Relaxed structures from a DFT study of a free-standing 0.76 nm thick (111) film of OsSi (Pm-3m); 9 atomic layers, both faces Si-terminated

They can include metastable forms, forms that only their symmetry keeps from distorting, and reference structures, such as a clean host or a free molecule. Many lattices were held, and may come from another functional.

A film (4 Os and 5 Si atoms), relaxed in PBEsol:
9
Lattice="4.1573 0 0 2.0786 3.6003 0 0 0 21.8" pbc="T T F"
Si 2.079 1.2 7.599
Os 4.157 2.4 8.438
Si 0 0 9.063
Os 2.079 1.2 10.093
Si 4.157 2.4 10.9
Os 0 0 11.707
Si 2.079 1.2 12.737
Os 4.157 2.4 13.362
Si 0 0 14.201

A film (4 Os and 5 Si atoms), relaxed in r2SCAN:
9
Lattice="4.1573 0 0 2.0786 3.6003 0 0 0 21.8" pbc="T T F"
Si 2.079 1.2 7.583
Os 4.157 2.4 8.432
Si 0 0 9.075
Os 2.079 1.2 10.077
Si 4.157 2.4 10.9
Os 0 0 11.723
Si 2.079 1.2 12.725
Os 4.157 2.4 13.368
Si 0 0 14.217
